crystal  space group  case  method  remark  result
monoclinic ZrO2  P21/c  W on Zr's site, charge +1, spin 1/2, about C1 symmetry, nucleus: O with 1 W at 2.04 Å and 3 Zr at 2.19 to 2.33 Å, 2.04 Å from the atom with the most spin  PBEsol on HSE06 geometries  -  isotropic ¹⁷O HFCC 1.48 MHz; ¹⁷O anisotropic hfi parameter (A∥ − a)/2 -2.99 MHz; ¹⁷O quadrupolar coupling constant C_Q -2.09 MHz; Voronoi spin population of the atom 0.026 electrons
H₂O adsorbed on Ir(211) with a precoverage of 1.8 CH₂CHCH₂ nm⁻²  -  periodic surface cell of 1.09 square nanometres  rev-vdW-DF2  this method missed its lab check on clean surfaces  adsorbate binding energy (negative = attractive) -0.57 eV; adsorption energy relative to that on the clean surface (positive = destabilized) 0.15 eV
amorphous InGaO_x (In/Ga = 3/1)  -  O atom (bonded to 4 In at 2.06 to 2.26 Å), defect-free quenched configuration #7  HSE06 on r2SCAN geometries  such values missed their lab check; a learned potential made the glass  ¹⁷O NMR quadrupolar coupling parameter C_Q 2.52 MHz
amorphous InGaZnO_x (In/Ga/Zn molar ratio 2/1/2)  -  O atom (bonded to 1 In, 1 Ga and 1 Zn; 3.19 Å from the defect) at an O vacancy holding one H (charge +1; as H on metal; the missing O was bonded to 2 In and 1 Ga; nearest metals In at 2.0 Å, Ga at 2.0 Å, In at 2.1 Å, Ga at 3.2 Å and Zn at 3.6 Å)  LAK on r2SCAN geometries  such values missed their lab check; a learned potential made the glass; includes a lasting rearrangement of the glass; the sign means little, as η is near 1  ¹⁷O NMR quadrupolar coupling parameter C_Q 4.18 MHz
beta-Si3N4  P63/m  Tc on Si's site, charge +2, spin 1/2, about Cs symmetry, nucleus: Si with 4 N at 1.71 to 1.78 Å, 3.05 Å from the atom with the most spin  DD-PBE0 on HSE06 geometries  -  Voronoi spin population of the atom 0.010 electrons
amorphous InZnO_x (In/Zn = 1/5)  -  O atom (bonded to 4 Zn at 1.92 to 2.16 Å), defect-free quenched configuration #3  HSE06 on r2SCAN geometries  such values missed their lab check; a learned potential made the glass  ¹⁷O NMR quadrupolar coupling parameter C_Q 2.79 MHz
h-boron nitride  P6₃/mmc  boron-beryllium pair (B_N–Be_B), at the measured lattice, charge 0, spin 1/2, about Cs symmetry, nucleus: B with 2 B at 1.59 Å, part of the defect and with the most spin  HSE06  -  ¹¹B nuclear quadrupole coupling eQV_zz/h -6.15 MHz; EFG asymmetry parameter η 0.71; Voronoi spin population of the atom 0.548 electrons; atomic s spin population ρ_s (PAW sphere) 0.025 electrons; site-projected net spin of p character (PAW sphere) 0.261 electrons
monoclinic hafnium dioxide  P2₁/c  nitrogen-lithium pair (N_O–Liᵢ), charge -1, spin 1/2, on the O site with 4 Hf at a mean 2.20 Å, about C1 symmetry, nucleus: Hf with 7 O at 2.11 to 2.26 Å and 1 Li at 2.80 Å, with the most spin  HSE06  hardly checked against measurements for such a metal; this charge is never the stable one; the orbital term is left out, and may be large; the isotropic part lacks core polarization  smallest-magnitude principal value of the ¹⁷⁷Hf hyperfine tensor -9.19 MHz; ¹⁷⁷Hf principal hyperfine coupling constant (middle by magnitude) -26.3 MHz; largest-magnitude principal value of the ¹⁷⁷Hf hyperfine tensor -32.7 MHz
ordered Mg₀.₂₅Zn₀.₇₅Se  P4̄3m  ruthenium at an interstitial site (Ruᵢ), ordered alloy, elemental reference states for all atomic chemical potentials  HSE06  a lower state may be missing; a hybrid suits this metal reservoir poorly; not checked against measurements  defect formation energy with E_F halfway between the VBM and CBM 2.66 eV; most stable charge state with the Fermi level at midgap 1 e; energy of formation for net charge +2 with the electron chemical potential at the VBM 0.28 eV; energy of formation for net charge +1 with the electron chemical potential at the VBM 1.34 eV; energy of formation for net charge 0 with the electron chemical potential at the VBM 3.11 eV
GaAs (gallium(III) arsenide)  -  tellurium-hydrogen pair (Te_As–Hᵢ), trigonal C_3v center, charge q = 0  RPBE at r2SCAN's lattice  -  bond length r(H–Ga) at the defect centre (64-site cell, one-point Brillouin-zone sampling) 1.629 angstrom
GaN(0001), with OH on three in four of the top Ga atoms and H2O on the rest  -  surface O atom (bonded to Ga, and to Si of the adsorbate; level with the adsorbate-free surface's top heavy atom) beside the adsorbed product of the step O-H* + Si2Cl6 → O-Si(SiCl3)Cl2* + HCl (SiCl3 = trichlorosilyl), coverage 0.95 per nm²  r2SCAN ΔSCF on r2SCAN+rVV10 geometries  its lab check passed, but had no case like this; the slab has an unscreened polarization field; the surface is metastable, as it has a lower form; the slab's own field lowers the top's lines by roughly 0.2 eV against the substrate's; the product may have lower forms  O 1s binding energy (referenced to the vacuum level of the adsorbate-free surface, calibrated to one measured line) 535.95 eV
gas-phase reaction Fe(Me-amd)3 → Fe(Me-amd)2 + Me-amd  -  Me-amd: N,N'-dimethylacetamidinato  a collision-limit estimate on ωB97M(2)//PBE0-D3(BJ)  not checked against measurements; a ground state's spin is unsure  log₁₀ of the upper-bound high-pressure-limit rate coefficient in s⁻¹ at 200 °C -0.3
HfS2 (P-3m1) with P on 5.56% of the S sites (1.7×10²¹ cm⁻³)  -  layered bulk, neutral dopants in a periodic supercell, undoped r2SCAN+rVV10 lattice parameters, without SOC  r2SCAN on r2SCAN+rVV10 geometries  not checked against measurements; its carriers are neither clearly free nor bound  CBM energy of the doped crystal relative to the pristine CBM, after alignment at the host cores 0.072 eV; unfolded weight at the conduction band edge E_c 99 %; projection of the CBM state onto P 1.7 %; exchange splitting of the conduction band minimum (minority minus majority spin) 0.008 eV
[Ca(C₆H₅O₇)(OH)(H₂O)₃]²⁻ in aqueous solution  -  distorted capped trigonal prismatic, singlet, ligand bound by 1 alcohol OH and 2 carboxyl O, protonated at coordinated alcohol O; ligand, in any protonation state: citrate  ωB97M-V/SMD//B3LYP-D4 with no outer waters  -  minimum WBI of the Ca–O bonds to the ligand's carboxyl donor atoms 0.07; highest Ca–O(carboxyl) Wiberg bond order 0.08; WBO for the Ca–alcohol OH bond of the ligand 0.06; minimum calcium–water Wiberg bond index 0.04; largest Wiberg index between calcium and any aqua ligand 0.06; calcium–hydroxo Wiberg bond order (WBO) 0.05
Ge(100)-(2×1), with one OH and one H on each dimer, and every OH on the same side of the row  -  Si atom (in Cl3Si; bonded to 3 Cl, and to O of the surface) of the adsorbed product of the step O-H* + SiCl4 → O-SiCl3* + HCl, coverage 0.78 per nm²  r2SCAN ΔSCF on r2SCAN+rVV10 geometries  not checked against measurements; the product may have lower forms  XPS chemical shift of Si 2p3/2 vs. Si bonded to 4 Cl in SiCl₄(g) -2.06 eV; initial-state Si 2p3/2 chemical shift referenced to Si bonded to 4 Cl atoms in the free SiCl₄ molecule -0.63 eV; screening term in ΔE_B(Si 2p3/2) relative to Si bound to 4 Cl in SiCl₄(g) -1.43 eV
reaction H₂* → 2 H* on Ru(101̄5) precovered with 1.8 dmbd per nm²  -  1.69 nm² cell, dmbd: 2,3-dimethylbutadiene  harmonic transition-state theory on RPBE//rev-vdW-DF2  an adsorbed state may be short-lived; it may split as it lands; no saddle was found on the path  log10(k_f/s⁻¹) at 200 °C 13.0; log10(k_f/s⁻¹) at 300 °C 13.1; log10(k_f/s⁻¹) at 400 °C 13.1
oxygen interstitial close to the amorphous HfO₂/amorphous InGaZnO₄ interface  -  1.1 Å into the amorphous HfO2 from interface 2, bonded to 1 Hf + 1 O + 1 Zn at charge +2, bonded to 3 Hf at charge -2  TASK  one site in one model; shallow levels aren't counted; its depth differs with its charge  stable charge state at the VBM of amorphous InGaZnO₄ 2 e; stable defect charge for the Fermi level at the bottom of the conduction band of amorphous InGaZnO₄ -2 e
extra hydrogen atom in an interstitial position near the boundary between SiO₂ (amorphous) and MoS₂ (monolayer)  -  0.4 Å from interface 2 on the monolayer MoS₂ side, q = +1: bonded to 1 O, q = -1: bonded to 1 S  HSE06+D3(BJ)  one site in one model; a metastable level; includes a wider rearrangement of the stack; this method missed its lab check; includes rebonding  optical (0 → +1) transition level above the monolayer MoS₂ VBM 0.67 eV; reorganisation energy released in charge state +1 after vertical charge transition from 0 1.31 eV; total mass-weighted displacement, +1/0 6.4 amu^½ Å
reaction Rh(acac)(cod)* → Rh(acac)* + cod* on Rh(111) precovered with 7.6 O per nm²  -  1.57 nm² cell, acac: acetylacetonate, cod: 1,5-cyclooctadiene  rev-vdW-DF2  this method missed its lab check on clean surfaces' barriers; the layer rearranges into a higher form than its reference, and a lower one may exist; the layer has a lower arrangement that the search missed; the search may have missed a lower arrangement of the layer; only an estimate, as no saddle converged  forward barrier E_a,fwd, referenced to the adsorbed reactant 1.35 eV
rutile TiO₂/ZrO₂ (101) superlattice  -  alternating blocks of 3 and 1 cation layers, unstressed cell, P21/c, crystallographic axes of ideal rutile  LDA  the same calculation in r2SCAN+rVV10 missed its lab check; the rutile cell can't hold a distortion that may lower it; undoped rutile TiO2 comes out much too soft  frequency of the soft mode polarized along a 88 cm⁻¹; soft-mode frequency (E ∥ b) 89 cm⁻¹; c-axis soft-mode frequency 63 cm⁻¹; soft-mode fraction of the ionic dielectric constant along a 0.21; proportion of the ionic dielectric response along b arising from the soft phonon 0.64; c-axis soft-mode contribution normalized to the c-axis ionic dielectric constant 0.40
intermediate of the gas-phase ligand exchange Rh(acac)(cod) + AlI3 → Rh(cod)I + Al(acac)I2  -  singlet, with both the old and the new bonds; acac: acetylacetonate, cod: 1,5-cyclooctadiene  ωB97X-D3(BJ)  -  interatomic distance R(Rh-O) for the bond cleaved during the reaction 2.12 angstrom; Mayer bond order for the rhodium–oxygen bond that undergoes cleavage in the reaction 0.28; interatomic distance R(Al-I) for the bond cleaved during the reaction 2.56 angstrom; Mayer bond order for the aluminum–iodine bond that undergoes cleavage in the reaction 0.80; Rh-I bond distance (bond that forms during the reaction) 2.71 angstrom; Rh-I Mayer bond order (bond formed by the reaction) 0.55
gaseous Sn(OMe)  -  name: methoxotin  binary-encounter-Bethe (BEB) theory on G0W0 levels//ωB97X-D3(BJ)  not checked against measurements  Maxwell-averaged electron ionisation rate coefficient ⟨σv⟩ at T_e = 2 eV 1.1e-15 m³/s; Maxwell-averaged electron ionisation rate coefficient ⟨σv⟩ at T_e = 3 eV 5.2e-15 m³/s; Maxwell-averaged electron ionisation rate coefficient ⟨σv⟩ at T_e = 5 eV 2.2e-14 m³/s; Maxwell-averaged electron ionisation rate coefficient ⟨σv⟩ at T_e = 10 eV 8.6e-14 m³/s
Al-terminated D023-ZrAl₃(110) covered by an Al(CH₃) adlayer  -  periodic surface cell of 1.47 square nanometres  r2SCAN+rVV10//rev-vdW-DF2  not checked against measurements  adsorbate formation energy averaged over the layer, 10.9 nm⁻², with chemical potentials set by Al(s), CH₄(g) and H₂(g) 0.53 eV
4H-silicon carbide  -  platinum at an interstitial site (Ptᵢ), 4H polytype, charge +1, spin 1/2, about C1 symmetry, nucleus: C with 4 Si at 1.88 to 1.90 Å, 2.99 Å from the atom with the most spin  HSE06  -  A_iso(¹³C) 21.7 MHz; ¹³C anisotropic hyperfine parameter b (A∥ = a + 2b) 3.55 MHz; Voronoi spin population of the atom 0.034 electrons; atomic s spin population ρ_s (PAW sphere) 0.004 electrons; site-projected net spin of p character (PAW sphere) 0.018 electrons
amorphous GaZnO_x (Ga/Zn = 1/1)  -  O atom (neighbours Ga at 1.81 Å (which has 4 O), Ga at 1.82 Å (4 O), Zn at 2.10 Å (4 O); 2.58 Å from the defect) at interstitial H (charge -1; as H on metal; nearest metals Zn at 1.7 Å, Zn at 1.7 Å, Ga at 3.1 Å, Ga at 3.2 Å and Ga at 3.4 Å)  LAK on r2SCAN geometries  such values missed their lab check; a learned potential made the glass; usually not the lowest form at this charge  ¹⁷O NMR quadrupolar coupling parameter C_Q 5.29 MHz; EFG asymmetry parameter η 0.21
TaN  P-62m  Sn migration by the vacancy mechanism, on Ta's site, paired with a vacancy of Ta, rich limits set by the pure elements or spontaneous vacancies, ignoring other compounds  r2SCAN  this method missed its lab check; may not be converged with the cell's size; diffusion in real samples may be far faster  E_a for diffusion, equilibrium c_v, Ta-rich 7.64 eV; E_a for diffusion, equilibrium c_v, N-rich 4.94 eV
O vacancy near the interface of HfO2/SiO2 on Si(001) (model 2)  -  0.6 Å into the amorphous SiO2 from interface 3, the second interface of SiO2 with HfO2, at a site bonded to 1 Hf + 1 Si, Fermi level at the VBM of Si, against O2 molecules  r2SCAN  one site in one model; a nearby site is lower; a lower state of another sort isn't counted; not checked against measurements  ΔE_f, charge state +2 6.54 eV
Mo substituting for Ni at the coincidence interface of NiAl(110) with O-terminated α-quartz SiO2(0001)  -  one solute atom per 1.74 nm², matched at 15:8 surface cells, rotated by 30°, SiO2 strained by 2.9% and 0.8%  r2SCAN  this method missed its lab check; an idealized interface, with no sites tried inside the SiO2; the partner has distorted; the conductor would break within itself first; the fracture surfaces are metastable; the bare oxygen-rich face may have a lower form  Rice-Wang embrittlement energy per solute atom, signed negative for embrittlers and positive for cohesion enhancers, solute ending up on the NiAl fracture surface 0.12 eV; change in interfacial work of separation ΔW_sep per area, solute on the NiAl side after fracture 0.01 J/m²
SiO₂/Si(001) stack compressed biaxially by 1.5%  -  O atom (bonded to 2 Si at 1.61 to 1.67 Å with an angle of 135°; 3.3 Å from the defect's centre; 0.8 Å into the amorphous SiO2 from the interface) at a Si dangling bond (backed by three Si) (charge -1; 0.5 Å into the Si from the interface) in a stack  HSE06 ΔSCF  atoms' shifts narrowly missed their lab check; one small model of the interface  O 1s XPS peak shift toward higher binding energy from the average position inside the amorphous SiO₂ before the defect is introduced -1.73 eV
a Ga dangling bond (backed by three As) near the interface of Al2O3 on In0.5Ga0.5As(110)  -  1.2 Å into the In0.5Ga0.5As from interface 1, the upper (110) face of In0.5Ga0.5As against Al2O3, total charge -1, reaction: Ga-H + H in a bond of the channel → bare Ga + H2  HISS  one path at one site in one model; the atom ends bonded to another, not bare; the bonds that change differ from those named; not checked against measurements  energy of the final state relative to the neutral dangling bond alone, H2 in the gas and an electron at the conduction edge of In0.5Ga0.5As 0.42 eV
hydroxylated anatase TiO2(001), with 4.7 terminal OH per nm²  -  Cl atom (bonded to Si, and to Ti of the surface; accepting an H bond from O; one of 2 alike) of intact adsorbed Si(nPr)Cl3, coverage 0.78 per nm²  r2SCAN+rVV10  the real surface's full reconstruction is left out  Cl–Si bond length 2.36 angstrom; Cl–Ti bond length to the surface 2.62 angstrom; H···acceptor distance of the hydrogen bond accepted from O 2.24 angstrom; height z (z = 0 at the top heavy atom of the adsorbate-free surface) 0.9 angstrom
crystalline InGaZnO₄ (R3m) at a substitutional As doping level of 1.4×10²¹/cm³ (In-site fraction 11.1%)  -  layered Ga/Zn ordering, periodically repeated neutral impurities of C_s symmetry, r2SCAN lattice of the pure host crystal, spin-orbit coupling not included  LAK on r2SCAN geometries  not checked against measurements; another form is close in energy, and other methods may prefer it  calculated mean energy of the in-gap dopant band (VBM = 0) 0.88 eV; calculated offset from the valence band maximum to the bottom of the in-gap dopant band 0.64 eV; calculated E_max(in-gap impurity band) − E_v 0.93 eV; fractional occupancy f of the in-gap impurity band 100 %; As-projected weight of the in-gap impurity band 24 %; weight of the in-gap impurity band on the neighbors of As 60 %